Calculated properties

At the DFT-PBE level, an isolated sheet of HfTiSe$_{6}$ (lattice parameters set to HfTiS$_{6}$ values) shows an electronic DOS in a window of about ±0.2 eV centered on the Fermi energy of 0.284 states/eV per atom. According to DFT-r2SCAN, ZrMoN2 (space group P-3m1) has an electronic DOS in a window of about ±0.2 eV centered on the Fermi energy of 0.298 states/eV per atom and a Fermi-surface average of v$_{F}$ of 3.756 10⁵ m/s. According to optB88-vdW, SiNbCN (space group R3m) has an electronic DOS in a window of about ±0.2 eV centered on the Fermi energy of 0.157 states/eV per atom and a Fermi-surface average of v$_{F}$ of 4.666 10⁵ m/s. At the DFT-PBEsol level, CaPd2Ge2 (space group I4/mmm) shows an electronic DOS in a window of about ±0.2 eV centered on the Fermi energy of 0.514 states/eV per atom, a Drude plasma energy ħω_p averaged over directions of 5.375 eV, an ω$_{p}$ (basal plane) of 5.213 eV, a free-carrier plasma energy in the c direction of 5.685 eV, a (ρλ)_avg over directions of 10.99 10⁻¹⁶ Ω m² and a basal-plane ρλ of 10.70 10⁻¹⁶ Ω m². At the DFT-PBE level, NbRu (space group R-3m, no. 166) shows an electronic DOS in a window of about ±0.2 eV centered on the Fermi energy of 1.245 states/eV per atom and a Fermi-surface average of v$_{F}$ of 4.309 10⁵ m/s. At the DFT-PBE level, manganese aluminum (MnAl) (space group Pm-3m, no. 221) (lattice parameters set to MnRh values) shows an electronic DOS in a window of about ±0.2 eV centered on the Fermi energy of 0.994 states/eV per atom, a Fermi-surface average of v$_{F}$ of 2.648 10⁵ m/s, a spin polarization P close to the Fermi level of -80.31 % and a maximum site-projected spin moment of 1.887 μB. When unstrained MnAl (τ, P4/mmm) is measured, the ordered moment is 1.94 μB (for Mn). According to DFT (LDA), Ge$_{2}$SiC (space group P3m1, no. 156) (pressurized to 1.5 GPa) has an electronic DOS in a window of about ±0.2 eV centered on the Fermi energy of 0.416 states/eV per atom and a Fermi-surface average of v$_{F}$ of 6.528 10⁵ m/s. According to LDA (VWN), PbCdS$_{2}$ (space group P4/mmm, no. 123) has an electronic DOS in a window of about ±0.2 eV centered on the Fermi energy of 0.147 states/eV per atom. According to vdW-DF-C09, Sr$_{2}$RuNbO$_{6}$ (space group P4/mmm, no. 123) (pressurized to 4.5 GPa) (remark: doubtful) has an electronic DOS in a window of about ±0.2 eV centered on the Fermi energy of 0.282 states/eV per atom, a spin polarization P close to the Fermi level of -1.32 % and a maximum site-projected spin moment of 0.520 μB. At the DFT-r2SCAN level, cubic BaNbO$_{3}$ (+0.75% [110] uniaxial strain) shows an electronic DOS in a window of about ±0.2 eV centered on the Fermi energy of 0.252 states/eV per atom, an elastic strain energy of 0.572 meV/atom and an applied uniaxial stress (σ > 0 for tension) of 1.746 GPa. According to DFT (LDA), zirconium ditelluride (ZrTe$_{2}$) (space group P-3m1, no. 164) has an electronic DOS in a window of about ±0.2 eV centered on the Fermi energy of 0.335 states/eV per atom and a Fermi-surface average of v$_{F}$ of 5.579 10⁵ m/s. At the DFT-PBEsol level, HfZr$_{2}$NbN$_{4}$ (space group R3m, no. 160) (+0.75% [0001] uniaxial strain) shows an electronic DOS in a window of about ±0.2 eV centered on the Fermi energy of 0.367 states/eV per atom, an elastic strain energy of 0.624 meV/atom and an applied uniaxial stress (σ > 0 for tension) of 2.369 GPa. According to DFT-PBEsol, C54 titanium disilicide (space group Fddd, no. 70) (pressurized to 12 GPa) has an electronic DOS in a window of about ±0.2 eV centered on the Fermi energy of 0.343 states/eV per atom. At the DFT-r2SCAN level, InSb (space group P4/mmm) (started as Cmmm) shows an electronic DOS in a window of about ±0.2 eV centered on the Fermi energy of 0.502 states/eV per atom, a Fermi-surface average of v$_{F}$ of 10.09 10⁵ m/s and an energy difference ΔE with respect to the P4/mmm phase of 0.00 meV/atom. At the DFT-r2SCAN level, C54 titanium digermanide shows an electronic DOS in a window of about ±0.2 eV centered on the Fermi energy of 0.333 states/eV per atom. At the DFT-PBE level, BiSb (space group P4/mmm) shows an electronic DOS in a window of about ±0.2 eV centered on the Fermi energy of 0.562 states/eV per atom and a Fermi-surface average of v$_{F}$ of 13.62 10⁵ m/s. According to DFT (LDA), WMo (space group Cmmm) (-4.5% biaxial strain in the (001) plane, other dimensions held) has an electronic DOS in a window of about ±0.2 eV centered on the Fermi energy of 0.539 states/eV per atom and a Fermi-surface average of v$_{F}$ of 8.523 10⁵ m/s. At the DFT-PBEsol level, Pt3NiGeSi3 (space group Pm) (-2% uniaxial strain along [100]) shows an electronic DOS in a window of about ±0.2 eV centered on the Fermi energy of 0.287 states/eV per atom, an elastic strain energy of 3.647 meV/atom and an applied uniaxial stress (σ > 0 for tension) of -4.192 GPa. According to DFT-PBEsol, In$_{2}$AlNP$_{2}$ (space group P3m1, no. 156) (pressurized to 4.5 GPa) has an electronic DOS in a window of about ±0.2 eV centered on the Fermi energy of 0.095 states/eV per atom. According to DFT-PBE, alpha-Ta2C (space group P-3m1) (+2% biaxial strain in the (0001) plane, other dimensions held) has an electronic DOS in a window of about ±0.2 eV centered on the Fermi energy of 0.253 states/eV per atom, a Fermi-surface average of v$_{F}$ of 4.247 10⁵ m/s, an elastic strain energy of 20.69 meV/atom and an average in-plane stress (tensile positive) of 11.46 GPa. At the DFT (LDA) level, Fe$_{2}$Pt$_{3}$Ni$_{3}$ (space group P-4m2, no. 115) shows an electronic DOS in a window of about ±0.2 eV centered on the Fermi energy of 0.984 states/eV per atom, a spin polarization P close to the Fermi level of -55.98 % and a maximum site-projected spin moment of 2.985 μB. According to PBE+D3(BJ), Sn$_{3}$C$_{2}$Ge (space group Imm2, no. 44) has an electronic DOS in a window of about ±0.2 eV centered on the Fermi energy of 0.097 states/eV per atom. According to DFT (LDA), Ni$_{3}$Al$_{4}$ (space group C2/m, no. 12) has an electronic DOS in a window of about ±0.2 eV centered on the Fermi energy of 0.257 states/eV per atom. At the vdW-DF-cx level, AuSn$_{8}$Sb (space group C222, no. 21) (-0.75% (010) biaxial strain) shows an electronic DOS in a window of about ±0.2 eV centered on the Fermi energy of 0.461 states/eV per atom.